Computed values

amorphous Ga-Zn oxide (Ga:Zn = 1:5), O atom (bonded to 1 Ga and 2 Zn; 2.91 Å from the defect) at an O vacancy holding one H (charge +1; as H on metal; the missing O was bonded to 1 Ga and 2 Zn; nearest metals Ga at 1.8 Å, Zn at 1.9 Å, Zn at 2.4 Å, Zn at 3.3 Å and Zn at 3.6 Å); r2SCAN meta-GGA (remark: not checked against measurements; a learned potential made the glass; without the cell's charged background, about 0.2 eV higher per unit of positive charge; with the core hole its sign may differ); O 1s XPS binding energy shift (initial-state approximation) referenced to the mean of all O sites in the defect-free film: 0.15 eV; ΔE<sub>B</sub>(O 1s, initial state) with respect to the same site in the defect-free cell: 0.29 eV
a-In-Zn-O (cation ratio In:Zn = 2:1), O atom (bonded to 2 In and 1 Zn; 3.88 Å from the defect) at interstitial H (charge -1; as a hydroxyl; nearest metals In at 2.4 Å, In at 2.6 Å, Zn at 2.7 Å, Zn at 2.7 Å and In at 2.8 Å); r2SCAN meta-GGA (remark: not checked against measurements; a learned potential made the glass; it may ionize in a larger cell; metals trap two of the electrons, and in HSE06 such forms are almost never as stable as charge +1; without the cell's charged background, about 0.2 eV higher per unit of positive charge; with the core hole its sign may differ); O 1s XPS binding energy shift (initial-state approximation) referenced to the mean of all O sites in the defect-free film: -0.31 eV; ΔE<sub>B</sub>(O 1s, initial state) with respect to the same site in the defect-free cell: -0.15 eV
a-In-Ga-O (cation ratio In:Ga = 1:2), O atom (bonded to 2 In and 1 Ga; 3.74 Å from the defect) at interstitial H (charge -1; as a hydroxyl; nearest metals Ga at 2.3 Å, Ga at 2.5 Å, Ga at 2.5 Å, Ga at 2.6 Å and In at 3.0 Å); r2SCAN meta-GGA (remark: not checked against measurements; a learned potential made the glass; metals trap two of the electrons, and in HSE06 such forms are almost never as stable as charge +1; includes a lasting rearrangement of the glass; without the cell's charged background, about 0.2 eV higher per unit of positive charge; with the core hole its sign may differ); O 1s XPS binding energy shift (initial-state approximation) referenced to the mean of all O sites in the defect-free film: -0.02 eV; ΔE<sub>B</sub>(O 1s, initial state) with respect to the same site in the defect-free cell: -0.05 eV
a-In-Ga-O (cation ratio In:Ga = 2:1), O atom (bonded to 1 In and 2 Ga; 2.77 Å from the defect) at an O vacancy (charge +2; the missing O was bonded to 3 In and 1 Ga; nearest metals In at 2.4 Å, Ga at 2.5 Å, In at 2.5 Å, In at 2.6 Å and Ga at 3.3 Å); r2SCAN meta-GGA (remark: not checked against measurements; a learned potential made the glass; includes a lasting rearrangement of the glass; without the cell's charged background, about 0.2 eV higher per unit of positive charge; with the core hole its sign may differ); O 1s XPS binding energy shift (initial-state approximation) referenced to the mean of all O sites in the defect-free film: -0.05 eV; ΔE<sub>B</sub>(O 1s, initial state) with respect to the same site in the defect-free cell: 0.01 eV
amorphous Ga-Zn oxide (Ga:Zn = 2:1), O atom (bonded to 2 Ga and 1 Zn; 2.96 Å from the defect) at an O vacancy holding two H (charge +2; as one H on metal and a hydroxyl; the missing O was bonded to 2 Ga and 2 Zn; nearest metals Ga at 1.9 Å, Zn at 1.9 Å, Ga at 2.4 Å, Zn at 2.5 Å and Zn at 3.3 Å); r2SCAN meta-GGA (remark: not checked against measurements; a learned potential made the glass; without the cell's charged background, about 0.2 eV higher per unit of positive charge; with the core hole its sign may differ); O 1s XPS binding energy shift (initial-state approximation) referenced to the mean of all O sites in the defect-free film: 0.46 eV; ΔE<sub>B</sub>(O 1s, initial state) with respect to the same site in the defect-free cell: 0.19 eV
a-Ga-Zn-O (cation ratio Ga:Zn = 1:2), O atom (bonded to 2 Ga and 2 Zn; 3.83 Å from the defect) at an O vacancy (charge +2; the missing O was bonded to 1 Ga and 2 Zn; nearest metals Zn at 1.7 Å, Ga at 2.6 Å, Zn at 3.1 Å, Zn at 3.2 Å and Ga at 3.3 Å); r2SCAN meta-GGA (remark: not checked against measurements; a learned potential made the glass; without the cell's charged background, about 0.2 eV higher per unit of positive charge; with the core hole its sign may differ); O 1s XPS binding energy shift (initial-state approximation) referenced to the mean of all O sites in the defect-free film: 0.25 eV; ΔE<sub>B</sub>(O 1s, initial state) with respect to the same site in the defect-free cell: -0.08 eV
amorphous Ga2O3, O atom (bonded to 3 Ga; 2.09 Å from the defect) at an O vacancy (charge 0; the missing O was bonded to 4 Ga; nearest metals Ga at 2.0 Å, Ga at 2.1 Å, Ga at 2.3 Å, Ga at 2.3 Å and Ga at 3.1 Å); r2SCAN meta-GGA (remark: not checked against measurements; a learned potential made the glass; with the core hole its sign may differ); O 1s XPS binding energy shift (initial-state approximation) referenced to the mean of all O sites in the defect-free film: 0.19 eV; ΔE<sub>B</sub>(O 1s, initial state) with respect to the same site in the defect-free cell: 0.87 eV
amorphous In-Ga-Zn oxide (In:Ga:Zn = 1:1:2), O atom (bonded to 3 In and 1 Ga; 3.61 Å from the defect) at interstitial H (charge -1; as H on metal; nearest metals Zn at 1.6 Å, Ga at 1.8 Å, Zn at 2.9 Å, Ga at 3.0 Å and Ga at 3.3 Å); r2SCAN meta-GGA (remark: not checked against measurements; a learned potential made the glass; usually not the lowest form at this charge; includes a lasting rearrangement of the glass; without the cell's charged background, about 0.2 eV higher per unit of positive charge; with the core hole its sign may differ); O 1s XPS binding energy shift (initial-state approximation) referenced to the mean of all O sites in the defect-free film: -0.17 eV; ΔE<sub>B</sub>(O 1s, initial state) with respect to the same site in the defect-free cell: -0.43 eV
amorphous In-Zn oxide (In:Zn = 1:1), O atom (bonded to 2 In and 1 Zn; 3.61 Å from the defect) at an O vacancy holding one H (charge -1; as H on metal; the missing O was bonded to 1 In and 2 Zn; nearest metals Zn at 1.7 Å, In at 1.9 Å, Zn at 2.0 Å, Zn at 3.1 Å and Zn at 3.4 Å); r2SCAN meta-GGA (remark: not checked against measurements; a learned potential made the glass; it may ionize in a larger cell; metals trap two of the electrons, and in HSE06 such forms are almost never as stable as charge +1; without the cell's charged background, about 0.2 eV higher per unit of positive charge; with the core hole its sign may differ); O 1s XPS binding energy shift (initial-state approximation) referenced to the mean of all O sites in the defect-free film: -0.43 eV; ΔE<sub>B</sub>(O 1s, initial state) with respect to the same site in the defect-free cell: -0.20 eV
amorphous Ga-Zn oxide (Ga:Zn = 1:1), O atom (bonded to 2 Ga and 1 Zn; 3.06 Å from the defect) at an O vacancy (charge 0; the missing O was bonded to 2 Ga and 1 Zn; nearest metals Ga at 1.5 Å, Ga at 1.6 Å, Zn at 2.3 Å, Zn at 3.3 Å and Ga at 3.6 Å); r2SCAN meta-GGA (remark: not checked against measurements; a learned potential made the glass; with the core hole its sign may differ); O 1s XPS binding energy shift (initial-state approximation) referenced to the mean of all O sites in the defect-free film: 0.35 eV; ΔE<sub>B</sub>(O 1s, initial state) with respect to the same site in the defect-free cell: 0.23 eV
amorphous In-Ga oxide (In:Ga = 1:5), O atom (bonded to 3 Ga; 3.81 Å from the defect) at interstitial H (charge -1; as a hydroxyl; nearest metals Ga at 2.6 Å, In at 2.7 Å, Ga at 2.8 Å, Ga at 2.9 Å and Ga at 3.2 Å); r2SCAN meta-GGA (remark: not checked against measurements; a learned potential made the glass; metals trap two of the electrons, and in HSE06 such forms are almost never as stable as charge +1; includes a lasting rearrangement of the glass; without the cell's charged background, about 0.2 eV higher per unit of positive charge; with the core hole its sign may differ); O 1s XPS binding energy shift (initial-state approximation) referenced to the mean of all O sites in the defect-free film: -0.41 eV; ΔE<sub>B</sub>(O 1s, initial state) with respect to the same site in the defect-free cell: -0.20 eV
amorphous In-Ga-Zn oxide (In:Ga:Zn = 2:1:3), O atom (bonded to 1 Ga and 3 Zn; 3.59 Å from the defect) at an O vacancy (charge +2; the missing O was bonded to 3 In and 1 Zn; nearest metals In at 2.1 Å, In at 2.4 Å, In at 2.7 Å, Zn at 2.8 Å and Zn at 3.4 Å); r2SCAN meta-GGA (remark: not checked against measurements; a learned potential made the glass; includes a lasting rearrangement of the glass; without the cell's charged background, about 0.2 eV higher per unit of positive charge; with the core hole its sign may differ); O 1s XPS binding energy shift (initial-state approximation) referenced to the mean of all O sites in the defect-free film: 0.18 eV; ΔE<sub>B</sub>(O 1s, initial state) with respect to the same site in the defect-free cell: -0.33 eV
a-Ga-Zn-O (cation ratio Ga:Zn = 5:1), O atom (bonded to 3 Ga; to 2 Ga without the defect; 3.25 Å from the defect) at interstitial H (charge +1; as a hydroxyl; nearest metals Ga at 2.4 Å, Zn at 2.5 Å, Ga at 3.0 Å, Ga at 3.1 Å and Ga at 3.2 Å); r2SCAN meta-GGA (remark: not checked against measurements; a learned potential made the glass; without the cell's charged background, about 0.2 eV higher per unit of positive charge; with the core hole its sign may differ); O 1s XPS binding energy shift (initial-state approximation) referenced to the mean of all O sites in the defect-free film: 0.50 eV; ΔE<sub>B</sub>(O 1s, initial state) with respect to the same site in the defect-free cell: 0.94 eV
amorphous In-Ga-Zn oxide (In:Ga:Zn = 3:1:2), O atom (neighbours Ga at 1.88 Å (which has 5 O), Zn at 2.07 Å (5 O), In at 2.08 Å (5 O), Zn at 2.27 Å (5 O); 3.16 Å from the defect) at an O vacancy (charge +2; the missing O was bonded to 3 In; nearest metals In at 2.5 Å, In at 2.6 Å, In at 3.0 Å, Zn at 3.2 Å and Zn at 3.4 Å); r2SCAN meta-GGA (remark: not checked against measurements; a learned potential made the glass; without the cell's charged background, about 0.2 eV higher per unit of positive charge; with the core hole its sign may differ); O 1s XPS binding energy shift (initial-state approximation) referenced to the mean of all O sites in the defect-free film: 0.09 eV; ΔE<sub>B</sub>(O 1s, initial state) with respect to the same site in the defect-free cell: -0.31 eV
a-In-Zn-O (cation ratio In:Zn = 1:3), O atom (bonded to 1 In and 3 Zn; 3.33 Å from the defect) at two interstitial H from a split H2 (charge 0; as one H on metal and a hydroxyl; the metals nearest to either H are Zn at 1.6 Å, Zn at 1.7 Å, Zn at 2.5 Å, Zn at 2.5 Å and In at 2.7 Å); r2SCAN meta-GGA (remark: not checked against measurements; a learned potential made the glass; includes a lasting rearrangement of the glass; with the core hole its sign may differ); O 1s XPS binding energy shift (initial-state approximation) referenced to the mean of all O sites in the defect-free film: -0.22 eV; ΔE<sub>B</sub>(O 1s, initial state) with respect to the same site in the defect-free cell: 0.06 eV
amorphous In-Ga-Zn-O (In:Ga:Zn = 1:2:1), O atom (bonded to 1 In and 3 Ga; 3.26 Å from the defect) at an O vacancy holding two H (charge +2; as one H on metal and a hydroxyl; the missing O was bonded to 2 Ga and 1 Zn; nearest metals Ga at 1.7 Å, Zn at 2.1 Å, Ga at 2.9 Å, Ga at 3.1 Å and Zn at 3.3 Å); r2SCAN meta-GGA (remark: not checked against measurements; a learned potential made the glass; includes a lasting rearrangement of the glass; without the cell's charged background, about 0.2 eV higher per unit of positive charge; with the core hole its sign may differ); O 1s XPS binding energy shift (initial-state approximation) referenced to the mean of all O sites in the defect-free film: 0.63 eV; ΔE<sub>B</sub>(O 1s, initial state) with respect to the same site in the defect-free cell: 0.13 eV